Simulation summary

Formula	Space group	Method	Result
cubic intermetallic IrZn6	Fm-3m	r²SCAN	ħω_p 4.41 eV; rms electron group velocity at EF 6.17 ×10⁵ m/s; resistivity–mean free path product (ρλ) 16.6 ×10⁻¹⁶ Ω m²
tetragonal Cu4CrSe4 (copper chromium selenide)	I-42m	r²SCAN	ħω_p 1.64 eV; rms electron group velocity at EF 2.54 ×10⁵ m/s; resistivity–mean free path product (ρλ) 47.9 ×10⁻¹⁶ Ω m²; min. plasma freq. 1.53 eV; maximum plasma energy ħω_p 1.69 eV; figure of merit ρλ along the optimal transport axis 44.5 ×10⁻¹⁶ Ω m²
TaWSe4	P-6m2	r2SCAN+rVV10	ħω_p 1.73 eV; rms electron group velocity at EF 3.12 ×10⁵ m/s; resistivity–mean free path product (ρλ) 52.5 ×10⁻¹⁶ Ω m²; min. plasma freq. 0.62 eV; maximum plasma energy ħω_p 2.07 eV; figure of merit ρλ along the optimal transport axis 36.7 ×10⁻¹⁶ Ω m²
tetragonal CaCo2Ga2B (calcium cobalt gallium boride)	P4/mmm	r²SCAN	ħω_p 3.17 eV; rms electron group velocity at EF 4.31 ×10⁵ m/s; resistivity–mean free path product (ρλ) 21.7 ×10⁻¹⁶ Ω m²; min. plasma freq. 1.49 eV; maximum plasma energy ħω_p 3.73 eV; figure of merit ρλ along the optimal transport axis 15.8 ×10⁻¹⁶ Ω m²
monoclinic intermetallic Ca3Pt4Al7	C2/m	r²SCAN	ħω_p 3.80 eV; rms electron group velocity at EF 5.30 ×10⁵ m/s; resistivity–mean free path product (ρλ) 19.4 ×10⁻¹⁶ Ω m²; min. plasma freq. 2.62 eV; maximum plasma energy ħω_p 4.95 eV; figure of merit ρλ along the optimal transport axis 11.9 ×10⁻¹⁶ Ω m²
tetragonal intermetallic Sr4Ag	I4/m	r²SCAN	ħω_p 2.89 eV; rms electron group velocity at EF 4.00 ×10⁵ m/s; resistivity–mean free path product (ρλ) 26.7 ×10⁻¹⁶ Ω m²; min. plasma freq. 2.81 eV; maximum plasma energy ħω_p 3.04 eV; figure of merit ρλ along the optimal transport axis 24.0 ×10⁻¹⁶ Ω m²
orthorhombic Y4InTe3 (yttrium indium telluride)	Cmmm	r2SCAN+rVV10	ħω_p 3.43 eV; rms electron group velocity at EF 5.97 ×10⁵ m/s; resistivity–mean free path product (ρλ) 26.4 ×10⁻¹⁶ Ω m²; min. plasma freq. 3.29 eV; maximum plasma energy ħω_p 3.55 eV; figure of merit ρλ along the optimal transport axis 24.5 ×10⁻¹⁶ Ω m²
Nb2V3Ni	P63/mmc	r²SCAN	ħω_p 3.26 eV; rms electron group velocity at EF 2.24 ×10⁵ m/s; resistivity–mean free path product (ρλ) 11.5 ×10⁻¹⁶ Ω m²; min. plasma freq. 3.06 eV; maximum plasma energy ħω_p 3.64 eV; figure of merit ρλ along the optimal transport axis 9.64 ×10⁻¹⁶ Ω m²
tetragonal intermetallic Mg3RhIn4	I4/mmm	r²SCAN	ħω_p 6.09 eV; rms electron group velocity at EF 8.73 ×10⁵ m/s; resistivity–mean free path product (ρλ) 12.4 ×10⁻¹⁶ Ω m²; min. plasma freq. 4.36 eV; maximum plasma energy ħω_p 6.78 eV; figure of merit ρλ along the optimal transport axis 10.4 ×10⁻¹⁶ Ω m²
cubic intermetallic Ta6VPt	Pm-3	r²SCAN	ħω_p 3.06 eV; rms electron group velocity at EF 2.78 ×10⁵ m/s; resistivity–mean free path product (ρλ) 15.6 ×10⁻¹⁶ Ω m²
monoclinic intermetallic Ti4Rh2In5	P2/m	r²SCAN	ħω_p 2.24 eV; rms electron group velocity at EF 3.16 ×10⁵ m/s; resistivity–mean free path product (ρλ) 33.1 ×10⁻¹⁶ Ω m²; min. plasma freq. 1.56 eV; maximum plasma energy ħω_p 2.74 eV; figure of merit ρλ along the optimal transport axis 23.1 ×10⁻¹⁶ Ω m²
rhombohedral Co3Al3Si (cobalt aluminum silicide)	R-3m	r²SCAN	ħω_p 5.45 eV; rms electron group velocity at EF 6.28 ×10⁵ m/s; resistivity–mean free path product (ρλ) 10.7 ×10⁻¹⁶ Ω m²; min. plasma freq. 5.37 eV; maximum plasma energy ħω_p 5.49 eV; figure of merit ρλ along the optimal transport axis 10.6 ×10⁻¹⁶ Ω m²
orthorhombic intermetallic CaInBi4	Cmcm	r2SCAN+rVV10	ħω_p 5.51 eV; rms electron group velocity at EF 8.21 ×10⁵ m/s; resistivity–mean free path product (ρλ) 14.6 ×10⁻¹⁶ Ω m²; min. plasma freq. 5.04 eV; maximum plasma energy ħω_p 5.94 eV; figure of merit ρλ along the optimal transport axis 12.5 ×10⁻¹⁶ Ω m²
CaPdSb	Pnma	r²SCAN	ħω_p 3.74 eV; rms electron group velocity at EF 5.21 ×10⁵ m/s; resistivity–mean free path product (ρλ) 19.1 ×10⁻¹⁶ Ω m²; min. plasma freq. 3.00 eV; maximum plasma energy ħω_p 4.65 eV; figure of merit ρλ along the optimal transport axis 12.0 ×10⁻¹⁶ Ω m²
cubic Fe7Al4Ge6 (iron aluminum germanide)	Im-3m	r²SCAN	ħω_p 2.11 eV; rms electron group velocity at EF 2.66 ×10⁵ m/s; resistivity–mean free path product (ρλ) 38.6 ×10⁻¹⁶ Ω m²; current spin polarization 37 %
orthorhombic intermetallic CaAg3Al5	Cmcm	r²SCAN	ħω_p 3.96 eV; rms electron group velocity at EF 6.82 ×10⁵ m/s; resistivity–mean free path product (ρλ) 22.4 ×10⁻¹⁶ Ω m²; min. plasma freq. 3.29 eV; maximum plasma energy ħω_p 4.67 eV; figure of merit ρλ along the optimal transport axis 17.4 ×10⁻¹⁶ Ω m²
orthorhombic Y3Os4Si12 (yttrium osmium silicide)	Cmce	r²SCAN	ħω_p 1.74 eV; rms electron group velocity at EF 3.21 ×10⁵ m/s; resistivity–mean free path product (ρλ) 55.5 ×10⁻¹⁶ Ω m²; min. plasma freq. 1.67 eV; maximum plasma energy ħω_p 1.86 eV; figure of merit ρλ along the optimal transport axis 50.0 ×10⁻¹⁶ Ω m²
Pt2Zn13	P-1	r²SCAN	ħω_p 5.48 eV; rms electron group velocity at EF 8.73 ×10⁵ m/s; resistivity–mean free path product (ρλ) 15.4 ×10⁻¹⁶ Ω m²; min. plasma freq. 5.01 eV; maximum plasma energy ħω_p 5.94 eV; figure of merit ρλ along the optimal transport axis 13.6 ×10⁻¹⁶ Ω m²
rhombohedral intermetallic Sr3Pd8Zn	R3m	r²SCAN	ħω_p 3.14 eV; rms electron group velocity at EF 3.20 ×10⁵ m/s; resistivity–mean free path product (ρλ) 17.9 ×10⁻¹⁶ Ω m²; min. plasma freq. 2.88 eV; maximum plasma energy ħω_p 3.26 eV; figure of merit ρλ along the optimal transport axis 17.1 ×10⁻¹⁶ Ω m²
tetragonal Ca4YSe5 (calcium yttrium selenide)	I4/m	r2SCAN+rVV10	ħω_p 2.90 eV; rms electron group velocity at EF 5.76 ×10⁵ m/s; resistivity–mean free path product (ρλ) 34.9 ×10⁻¹⁶ Ω m²; min. plasma freq. 2.72 eV; maximum plasma energy ħω_p 3.23 eV; figure of merit ρλ along the optimal transport axis 28.6 ×10⁻¹⁶ Ω m²
CaPdAg3	P21/m	r²SCAN	ħω_p 5.26 eV; rms electron group velocity at EF 7.99 ×10⁵ m/s; resistivity–mean free path product (ρλ) 14.9 ×10⁻¹⁶ Ω m²; min. plasma freq. 5.04 eV; maximum plasma energy ħω_p 5.48 eV; figure of merit ρλ along the optimal transport axis 13.9 ×10⁻¹⁶ Ω m²
tetragonal Pd9AuSb2 (palladium gold antimonide)	P4/mmm	r²SCAN	ħω_p 2.69 eV; rms electron group velocity at EF 3.01 ×10⁵ m/s; resistivity–mean free path product (ρλ) 24.2 ×10⁻¹⁶ Ω m²; min. plasma freq. 2.21 eV; maximum plasma energy ħω_p 2.89 eV; figure of merit ρλ along the optimal transport axis 22.1 ×10⁻¹⁶ Ω m²
triclinic Cu2MnV3(PO4)6	P1	r2SCAN+U	ħω_p 0.50 eV; rms electron group velocity at EF 0.60 ×10⁵ m/s; resistivity–mean free path product (ρλ) 124 ×10⁻¹⁶ Ω m²; min. plasma freq. 0.15 eV; maximum plasma energy ħω_p 0.72 eV; figure of merit ρλ along the optimal transport axis 66.0 ×10⁻¹⁶ Ω m²
monoclinic intermetallic Ba2PdAu	P21/m	r²SCAN	ħω_p 3.64 eV; rms electron group velocity at EF 5.27 ×10⁵ m/s; resistivity–mean free path product (ρλ) 20.7 ×10⁻¹⁶ Ω m²; min. plasma freq. 3.17 eV; maximum plasma energy ħω_p 4.07 eV; figure of merit ρλ along the optimal transport axis 17.7 ×10⁻¹⁶ Ω m²